crystal, case, method, remark, result
neutral H atom interacting with a neutral Te atom in vacuum, "lowest-energy state found, with respect to the isolated atoms", scalar-relativistic ωB97M-V, not checked against measurements, pair potential V(r) at r = 0.25 Å 687.7 eV; pair potential V(r) at r = 0.3 Å 463.5 eV; pair potential V(r) at r = 0.35 Å 320.5 eV; pair potential V(r) at r = 0.4 Å 227.5 eV; pair potential V(r) at r = 0.45 Å 165.9 eV; pair potential V(r) at r = 0.5 Å 123.9 eV
neutral Ca atom interacting with a neutral Ba atom in vacuum, "lowest-energy state found, with respect to the isolated atoms", scalar-relativistic ωB97M-V, not checked against measurements, pair potential V(r) at r = 0.25 Å 11265.5 eV; pair potential V(r) at r = 0.3 Å 7253.9 eV; pair potential V(r) at r = 0.35 Å 4900.0 eV; pair potential V(r) at r = 0.4 Å 3455.5 eV; pair potential V(r) at r = 0.45 Å 2523.2 eV; pair potential V(r) at r = 0.5 Å 1877.0 eV
neutral Al atom interacting with a neutral I atom in vacuum, "lowest-energy state found, with respect to the isolated atoms", scalar-relativistic ωB97M-V, not checked against measurements, pair potential V(r) at r = 0.25 Å 7375.9 eV; pair potential V(r) at r = 0.3 Å 4919.5 eV; pair potential V(r) at r = 0.35 Å 3416.0 eV; pair potential V(r) at r = 0.4 Å 2412.3 eV; pair potential V(r) at r = 0.45 Å 1747.6 eV; pair potential V(r) at r = 0.5 Å 1300.5 eV
neutral Ga atom interacting with a neutral Ba atom in vacuum, "lowest-energy state found, with respect to the isolated atoms", scalar-relativistic ωB97M-V, not checked against measurements, pair potential V(r) at r = 2.2 Å 2.195 eV; pair potential V(r) at r = 2.4 Å 0.855 eV; pair potential V(r) at r = 2.6 Å 0.063 eV
an isolated pair of neutral Be and Cs atoms, "lowest electronic state found, relative to the separate atoms", scalar-relativistic LDA, not checked against measurements, pair potential V(r) at r = 0.9 Å 84.86 eV; pair potential V(r) at r = 1 Å 59.32 eV; pair potential V(r) at r = 1.1 Å 41.64 eV; pair potential V(r) at r = 1.2 Å 29.12 eV; pair potential V(r) at r = 1.3 Å 20.32 eV; pair potential V(r) at r = 1.4 Å 14.23 eV
neutral Na atom interacting with a neutral Xe atom in vacuum, "lowest-energy state found, with respect to the isolated atoms", scalar-relativistic r2SCAN, not checked against measurements, pair potential V(r) at r = 3.25 Å 0.109 eV; pair potential V(r) at r = 3.5 Å 0.058 eV; pair potential V(r) at r = 3.75 Å 0.028 eV
neutral Rh atom interacting with a neutral Os atom in vacuum, "lowest-energy state found, with respect to the isolated atoms", scalar-relativistic CCSD(T), "not checked against measurements; lacks spin-orbit coupling, which matters here; less sure, as one determinant describes the pair poorly", pair potential V(r) at r = 2 Å -2.040 eV; pair potential V(r) at r = 2.2 Å -2.837 eV
neutral As atom interacting with a neutral Ta atom in vacuum, "lowest-energy state found, with respect to the isolated atoms", scalar-relativistic LDA, "not checked against measurements; lacks spin-orbit coupling, which matters here", pair potential V(r) at r = 1 Å 181.0 eV; pair potential V(r) at r = 1.1 Å 113.7 eV; pair potential V(r) at r = 1.2 Å 71.51 eV; pair potential V(r) at r = 1.3 Å 45.05 eV; pair potential V(r) at r = 1.4 Å 27.83 eV; pair potential V(r) at r = 1.5 Å 16.31 eV
neutral Fe atom interacting with a neutral In atom in vacuum, "lowest-energy state found, with respect to the isolated atoms", scalar-relativistic PBE0, not checked against measurements, pair potential V(r) at r = 0.3 Å 8105.9 eV; pair potential V(r) at r = 0.35 Å 5459.3 eV; pair potential V(r) at r = 0.4 Å 3806.7 eV; pair potential V(r) at r = 0.45 Å 2746.5 eV; pair potential V(r) at r = 0.5 Å 2010.7 eV; pair potential V(r) at r = 0.6 Å 1065.5 eV
neutral Fe atom interacting with a neutral Co atom in vacuum, "lowest-energy state found, with respect to the isolated atoms", scalar-relativistic PBE0, not checked against measurements, pair potential V(r) at r = 1.2 Å 20.56 eV; pair potential V(r) at r = 1.3 Å 12.59 eV; pair potential V(r) at r = 1.4 Å 7.413 eV; pair potential V(r) at r = 1.5 Å 4.270 eV; pair potential V(r) at r = 1.6 Å 2.212 eV; pair potential V(r) at r = 1.8 Å 0.010 eV
neutral Be atom interacting with a neutral Nb atom in vacuum, "lowest-energy state found, with respect to the isolated atoms", scalar-relativistic r2SCAN, not checked against measurements, pair potential V(r) at r = 0.8 Å 85.14 eV; pair potential V(r) at r = 0.9 Å 52.87 eV; pair potential V(r) at r = 1 Å 32.77 eV; pair potential V(r) at r = 1.1 Å 20.50 eV; pair potential V(r) at r = 1.2 Å 13.16 eV; pair potential V(r) at r = 1.3 Å 8.811 eV
neutral Cr atom interacting with a neutral Kr atom in vacuum, "lowest-energy state found, with respect to the isolated atoms", scalar-relativistic ωB97M-V, not checked against measurements, pair potential V(r) at r = 0.25 Å 9074.7 eV; pair potential V(r) at r = 0.3 Å 5962.5 eV; pair potential V(r) at r = 0.35 Å 4093.4 eV; pair potential V(r) at r = 0.4 Å 2788.7 eV; pair potential V(r) at r = 0.45 Å 1965.5 eV; pair potential V(r) at r = 0.5 Å 1434.4 eV
neutral Ru atom interacting with a neutral Rh atom in vacuum, "lowest-energy state found, with respect to the isolated atoms", scalar-relativistic r2SCAN, not checked against measurements, pair potential V(r) at r = 0.3 Å 11565.9 eV; pair potential V(r) at r = 0.35 Å 7953.6 eV; pair potential V(r) at r = 0.4 Å 5471.6 eV; pair potential V(r) at r = 0.45 Å 3874.9 eV; pair potential V(r) at r = 0.5 Å 2838.9 eV; pair potential V(r) at r = 0.6 Å 1619.2 eV
neutral Ru atom interacting with a neutral Hg atom in vacuum, "lowest-energy state found, with respect to the isolated atoms", scalar-relativistic CCSD(T), not checked against measurements, pair potential V(r) at r = 2.6 Å -0.131 eV
neutral Ar atom interacting with a neutral Cd atom in vacuum, "lowest-energy state found, with respect to the isolated atoms", scalar-relativistic MP2, not checked against measurements, pair potential V(r) at r = 0.3 Å 6070.8 eV; pair potential V(r) at r = 0.35 Å 4145.4 eV; pair potential V(r) at r = 0.4 Å 2899.7 eV; pair potential V(r) at r = 0.5 Å 1560.7 eV; pair potential V(r) at r = 0.6 Å 918.4 eV; pair potential V(r) at r = 0.7 Å 545.0 eV
neutral La atom interacting with a neutral Hf atom in vacuum, "lowest-energy state found, with respect to the isolated atoms", scalar-relativistic PBE0, not checked against measurements, pair potential V(r) at r = 0.4 Å 8568.9 eV; pair potential V(r) at r = 0.45 Å 5902.7 eV; pair potential V(r) at r = 0.5 Å 4208.0 eV; pair potential V(r) at r = 0.6 Å 2289.4 eV; pair potential V(r) at r = 0.7 Å 1302.5 eV; pair potential V(r) at r = 0.8 Å 771.1 eV
neutral O atom interacting with a neutral Lu atom in vacuum, "lowest-energy state found, with respect to the isolated atoms", scalar-relativistic ωB97M-V, not checked against measurements, pair potential V(r) at r = 0.5 Å 833.2 eV; pair potential V(r) at r = 0.6 Å 454.8 eV; pair potential V(r) at r = 0.7 Å 251.4 eV; pair potential V(r) at r = 0.8 Å 140.0 eV; pair potential V(r) at r = 0.9 Å 78.06 eV; pair potential V(r) at r = 1 Å 43.40 eV
neutral As atom interacting with a neutral Nb atom in vacuum, "lowest-energy state found, with respect to the isolated atoms", scalar-relativistic r2SCAN, not checked against measurements, pair potential V(r) at r = 1.3 Å 43.23 eV; pair potential V(r) at r = 1.4 Å 27.13 eV; pair potential V(r) at r = 1.5 Å 16.60 eV; pair potential V(r) at r = 1.6 Å 9.555 eV; pair potential V(r) at r = 1.8 Å 1.093 eV; pair potential V(r) at r = 2 Å -2.282 eV
neutral Mn atom interacting with a neutral Kr atom in vacuum, "lowest-energy state found, with respect to the isolated atoms", scalar-relativistic LDA, not checked against measurements, pair potential V(r) at r = 3.25 Å -0.030 eV; pair potential V(r) at r = 3.5 Å -0.050 eV; pair potential V(r) at r = 3.75 Å -0.054 eV
neutral B atom interacting with a neutral Br atom in vacuum, "lowest-energy state found, with respect to the isolated atoms", scalar-relativistic ωB97M-V, not checked against measurements, pair potential V(r) at r = 0.9 Å 57.88 eV; pair potential V(r) at r = 1 Å 35.18 eV; pair potential V(r) at r = 1.1 Å 20.12 eV; pair potential V(r) at r = 1.2 Å 10.35 eV; pair potential V(r) at r = 1.3 Å 4.127 eV; pair potential V(r) at r = 1.4 Å 0.256 eV
neutral Ti atom interacting with a neutral Hg atom in vacuum, "lowest-energy state found, with respect to the isolated atoms", scalar-relativistic PBE0, not checked against measurements, pair potential V(r) at r = 0.7 Å 738.6 eV; pair potential V(r) at r = 0.8 Å 436.0 eV; pair potential V(r) at r = 0.9 Å 268.0 eV; pair potential V(r) at r = 1 Å 170.1 eV; pair potential V(r) at r = 1.1 Å 110.4 eV; pair potential V(r) at r = 1.2 Å 72.89 eV
an isolated pair of neutral As and Tl atoms, "lowest electronic state found, relative to the separate atoms", scalar-relativistic ωB97M-V, "not checked against measurements; lacks spin-orbit coupling, which matters here", pair potential V(r) at r = 1.8 Å 5.211 eV; pair potential V(r) at r = 2 Å 1.411 eV; pair potential V(r) at r = 2.2 Å -0.461 eV; pair potential V(r) at r = 2.4 Å -1.191 eV
neutral V atom interacting with a neutral Cu atom in vacuum, "lowest-energy state found, with respect to the isolated atoms", scalar-relativistic ωB97M-V, not checked against measurements, pair potential V(r) at r = 1.8 Å 0.816 eV; pair potential V(r) at r = 2 Å -0.770 eV
an isolated pair of neutral Ti and Mn atoms, "lowest electronic state found, relative to the separate atoms", scalar-relativistic MP2, "not checked against measurements; less sure, as one determinant describes the pair poorly", pair potential V(r) at r = 1.5 Å 2.877 eV